Calculations on the etch step (*Ge)GeF3 + Br(g) → *Ge• + GeBrF3(g) (Br• breaking the last Ge-Ge back bond; once the site has reacted with 2 F2) on Ge(110) whose top-layer Ge atoms each carry one F (simulation cell with a 1.36 nm² cross-section parallel to the surface) with HSE06-D3(BJ)//r2SCAN+rVV10 with a ωB97M-V cluster correction (remark: not checked against measurements; other bonds change too; without the halogen atom's spin-orbit coupling) yield a reaction energy (from the separated reactants to the separated products) of -1.51 eV and a reaction energy (from the separated reactants to the adsorbed products, before desorption) of -2.00 eV.
Calculations on the adsorbed product of the step O-H* + O-InMe2* → (O)2InMe* + CH4 (earlier: InMe3 binds at O-H and loses Me as CH4) on hydroxylated rutile SnO2(110), with 4.7 terminal OH and 4.7 bridging OH per nm² (coverage 0.78 per nm²) with r2SCAN on r2SCAN+rVV10 geometries (remark: the product may have lower forms) yield a shift of the vacuum level by the adsorbate (relative to the adsorbate-free surface) of -0.38 eV.
Calculations on the reaction SiH3Cl* → SiH2Cl* + H* on Si-terminated Mo3Si(110) precovered with 17.7 F per nm² (1.35 nm² cell) with harmonic transition-state theory on RPBE//rev-vdW-DF2 (remark: the surface itself rearranges; the layer rearranges into a higher form than its reference, and a lower one may exist) yield a log10 of the backward rate constant in s⁻¹ (300 °C, per site at unit coverages) of 1.2 and a log10 of the reaction probability per collision from the gas (300 °C, if the layer doesn't block it) of -36.8.
Calculations on the ligand transfer F* + SiHCl(CH3)2 → Cl* + SiHF(CH3)2, which hands Cl to a top Ga atom (originally bonded to 5 F) on amorphous GaF3 (1.39 nm² cell) with HSE06-D3(BJ)//r2SCAN+rVV10 (remark: r2SCAN+rVV10 missed its lab check on barriers; one site of one small amorphous model) yield an activation barrier (from the adsorbed state) of 0.26 eV, a transition-state energy (relative to the separated reactants) of -0.29 eV and a reverse barrier (from the adsorbed products) of 0.95 eV.